Calculated properties

- EuLi2GeS4 (I-42m), r2SCAN-optimized structure: B3LYP calculated electronic band gap 2.3 eV [expt.: band gap = 2.54 eV (tetragonal)]
- cubanite (CuFe2S3) (Pnma): PBE+D3 (remark: D3 may have made this false) calculated electronic band gap 0.1 eV
- IrS2 (Pnma), on the r2SCAN structure: DD-RSH-CAM with spin-orbit coupling calculated electronic band gap 1.0 eV [expt.: optical gap = 0.9 eV (300 K, direct)]
- intermetallic RuIn3 (P42/mnm): r2SCAN0 calculated electronic band gap 1.3 eV
- cristobalite-type boron orthophosphate, r2SCAN-optimized structure: PBEsol-1/2 calculated electronic band gap 10.0 eV
- double perovskite TaAlCa2O6: HSEsol calculated electronic band gap 5.9 eV
- lithium zinc tin selenide (Li2ZnSnSe4) (Pc): PBE+D3 calculated electronic band gap 1.6 eV [expt.: band gap = 2.0 eV (monoclinic)]
- gold monoselenide (C2/m): r2SCAN calculated electronic band gap 0.2 eV [expt.: band gap = 0.6 eV (α, bulk)]
- thallium bismuth ditelluride (R-3m): rVV10 calculated electronic band gap 0.3 eV
- AlV4S8 (F-43m): r2SCAN0 calculated electronic band gap 2.7 eV
- half-Heusler NiTiSb: revPBE+D3 calculated electronic band gap 0.0 eV
- dithallium trioxide (Ia-3), geometry optimized with HSE06: G₀W₀@HSE06 calculated electronic band gap 0.5 eV [expt.: band gap = 1.4 eV (degenerate n-type)]